## sodium lithium zinc sulfide Na3LiZn2S4 (Imm2, #44), +1.6% uniaxial strain along [100]
DFT (r2SCAN) results
volume: 19.9 Å³/atom

## GeSiO4 (P21, #4), +1.6% uniaxial strain along [001]
PET-MAD-S 1.6 (machine-learned potential) results
volume: 14.7 Å³/atom